## clean TiN(100) slab, O atom (bonded to H and S, and to Ti of the surface) of intact adsorbed MeSO3H, coverage 0.86 per nm²
RPBE ΔSCF on r2SCAN+rVV10 geometries results
remark: not checked against measurements; at best metastable, as a reacted form is lower
core-level O 1s binding-energy shift (relative to O bonded to H and S in gaseous MeSO3H, after adding the adsorbate-free surface's work function): -2.70 eV

## α-cristobalite SiO2(101) with 4.9 single silanols per nm², O atom (in C5MoO5; bonded to C) of the adsorbed product of the step Mo(CO)6 → Mo(CO)5* + CO, coverage 0.61 per nm²
HSE06 ΔSCF on r2SCAN+rVV10 geometries results
remark: not checked against measurements; the product may have lower forms
core-level O 1s binding-energy shift (relative to O bonded to C in gaseous hexacarbonylmolybdenum): -1.82 eV